Computed values

gaseous BFBr2 (name: dibromofluoroborane) was studied in ωB97M-V//ωB97X-D3(BJ), where its VIE equals 11.00 eV and its adiabatic ionization energy equals 10.69 eV.